DFT results

m-HfO2, N_O-Sn_Hf complex, charge 0, spin 1/2, on the O site with 3 Hf at a mean 2.08 Å, about C1 symmetry, nucleus: Hf with 6 O at 2.03 to 2.23 Å and 1 N at 2.16 Å, 2.16 Å from the atom with the most spin; HSE (remark: this charge is never the stable one); Voronoi atomic spin population ρ: -0.002 electrons; net s-electron spin within the atom's projector augmented-wave sphere: -0.001 electrons; site-projected net spin of p character (PAW sphere): -0.001 electrons; integrated d spin density inside the atomic PAW sphere: -0.005 electrons
4H-SiC (space group P63mc, no. 186), As_Si-Ti_Si complex, 4H polytype, charge 0, spin 1/2, on the hexagonal site of Si and the quasi-cubic site of Si, about Cs symmetry, nucleus: Si with 4 C at 1.85 to 1.91 Å, 2.96 Å from the atom with the most spin, mean of 2 alike; DD-PBE0 on HSE06 geometries; Voronoi atomic spin population ρ: 0.008 electrons
Ge-I, Bi_Ge-P_Ge complex, at the measured lattice, charge +1, spin 1/2, about Cs symmetry, nucleus: Ge with 4 Ge at 2.43 to 2.44 Å, 3.76 Å from the atom with the most spin, mean of 2 alike; HSE (remark: this charge is never the stable one); Voronoi atomic spin population ρ: 0.012 electrons; net s-electron spin within the atom's projector augmented-wave sphere: 0.003 electrons; site-projected net spin of p character (PAW sphere): 0.001 electrons; integrated d spin density inside the atomic PAW sphere: 0.001 electrons
α-quartz SiO2, Ir_Si center, charge -2, spin 1/2, about C1 symmetry, nucleus: Ir with 4 O at 1.98 to 2.05 Å, part of the defect and with the most spin; HSE; Voronoi atomic spin population ρ: 0.801 electrons; net s-electron spin within the atom's projector augmented-wave sphere: 0.055 electrons; site-projected net spin of p character (PAW sphere): 0.009 electrons; integrated d spin density inside the atomic PAW sphere: 0.735 electrons